## In<sub>5</sub>RuY (P4/mmm)
DFT (r2SCAN) results
Fermi-level DOS projected onto Y 4d orbitals (per eV per Y atom): 0.45
Fermi-level DOS projected onto Ru 4d orbitals (per eV per Ru atom): 0.83
Fermi-level DOS projected onto In 5s orbitals (per eV per In atom): 0.031
Fermi-level DOS projected onto In 5p orbitals (per eV per In atom): 0.23

## La3YO6 (R-3)
hybrid DFT (HSE06) results
calculated bandgap: 5.4 eV